{"formula": "an intermediate of the gas-phase protolysis Ir(hfac)(CO)2 + N2H4 → Ir(NH2NH)(CO)2 + Hhfac", "case": "singlet, whose only reacting bonds are the old H-N and the new Ir-N; Hhfac: hexafluoroacetylacetone (enol), hfac: hexafluoroacetylacetonate", "xc": "PBE0-D3(BJ)//ωB97X-D3(BJ)", "remark": "not checked against measurements", "enthalpy change from the free reactants at 298 K [kJ/mol]": 10.6}
{"formula": "reactant-side complex (gas-phase protolysis, Ta(CH3O)4(NH2) + NH3 → Ta(CH3O)3(NH2)2 + CH3OH)", "case": "multiplicity = 1", "xc": "PW6B95-D3(BJ)//ωB97X-D3(BJ)", "remark": "not checked against measurements", "enthalpy change from the free reactants at 298 K [kJ/mol]": -46.1}
{"formula": "intermediate in the gas-phase exchange of ligands between WOF4 and BCl3 to give WOClF3 and BCl2F", "case": "2S+1 = 1, both reactant-side and product-side bonds present", "xc": "PW6B95-D3(BJ)//ωB97X-D3(BJ)", "remark": "not checked against measurements", "enthalpy change from the free reactants at 298 K [kJ/mol]": 4.9}
{"formula": "product complex of the vapor-phase ligand redistribution WO2Cl2 + In(CH3)3 → WO2(CH3)Cl + In(CH3)2Cl", "case": "multiplicity = 1", "xc": "PBE0-D3(BJ)//ωB97X-D3(BJ)", "remark": "not checked against measurements", "enthalpy change from the free reactants at 298 K [kJ/mol]": -121.8}